bare Ru(0001) versus methylated amorphous SiO2 (a model of SiOCH), with 2.8 Si-CH3 and 1.4 OH per nm², initial uptake of bis(acetylacetonato)dicarbonylruthenium with no inhibitor, precursor at 10 Pa / transition-state theory on r2SCAN+rVV10 (no better than guessing on published processes) (remark: this method missed its lab check on sticking probabilities; first steps on ideal surfaces, not a film's selectivity; one patch of a glass that a learned potential made; the slab may have a lower form; this approach missed its lab check on selectivity; uptake on Ru(0001) may be too high) / log10 of the uptake rate ratio of Ru(0001) to SiOCH at 250 °C: 10.6 / log10 of the uptake rate ratio of Ru(0001) to SiOCH at 350 °C: 10.0